Computed values

## ZrS2, sheet
MS2 results
IP: 6.80 eV